DFT results

monoclinic CsTlCoI4 in P21/m, monoclinic by r²SCAN+U+rVV10 -> magnetization M 0.00 μ_B/atom
orthorhombic LaFe2SiC in Cmcm, orthorhombic by r²SCAN+SOC -> magnetocrystalline anisotropy energy per unit volume 2.12 MJ/m³, MCA energy 0.50 meV per magnetic atom
Mg3FeAl12Si4O24(BO3)4 in Pm by HSE06 hybrid DFT -> computed direct gap Eg^dir 3.94 eV
triclinic zinc pyrovanadate (Zn2V2O7) in P-1, triclinic by r²SCAN shifted to the HSE06 gap -> refractive index for 589 nm light polarised at an angle of 44° to the b-axis 2.15, refractive index for 589 nm light polarised at an angle of 26° to the a-axis 2.26, refractive index for 589 nm light polarised at an angle of 47° to the b-axis 2.27
rhombohedral Ca2YSbO6 in R-3, rhombohedral by r²SCAN+SOC -> valence-band spin-splitting energy 0.00 meV, coefficient α of the SOC-induced valence-band spin splitting 0.00 eV Å, spin-orbit-induced spin splitting in the conduction band 0.00 meV, spin-splitting coefficient αCB 0.00 eV Å
monoclinic BaTiSi2O7 in C2, monoclinic by r2SCAN meta-GGA -> conduction-band effective mass at 11° from [101] 12 m_0, conduction-band effective mass at 12° from [10−1] 22 m_0, conduction-band effective mass along b 49 m_0
orthorhombic La2NiPtSi4 in Amm2, orthorhombic by r2SCAN meta-GGA -> CIE 1976 lightness 77, redness (a*) -1, colour coordinate b* 5, chroma C* 5
hexagonal ScNb3Se6 in P63/mcm, hexagonal by r²SCAN shifted to the HSE06 gap -> ordinary index no at 589 nm (E ⊥ c) 4.61, nc(589 nm) 3.75